ωB97M-V/SMD//B3LYP-D4 with no outer waters run on [Ce(C4H4O5)(H2O)6]⁺ dissolved in water, tricapped trigonal prismatic, doublet, ligand bound by 1 alcohol OH and 2 carboxyl O, protonated at coordinated alcohol O; ligand, in any protonation state: L-malate finished: min. WBI, Ce–O(ligand carboxyl) = 0.40, highest WBI among the bonds from Ce to the ligand's carboxyl O atoms = 0.43, Wiberg bond index between Ce and the ligand's alcohol OH = 0.28, smallest Wiberg bond order among the Ce–OH2 bonds = 0.26, max. WBI(Ce–OH2) = 0.28